Simulation summary

α-zinc pyrovanadate (space group C2/c), ε_biax = +3% in the (001) plane | r2SCAN+D3(BJ)-ATM | average high-frequency dielectric constant 4.037 | directionally averaged long-wavelength refractive index 2.009
Mo2 S5 Te3 Ti2 (space group P3m1), uniaxially strained by +2.25% along [1-100] | r2SCAN+D3(BJ)-ATM | DOS near EF (about ±0.4 eV) 0.391 states/eV per atom | elastic strain energy 3.086 meV per atom | uniaxial stress σ (positive in tension) 2.294 GPa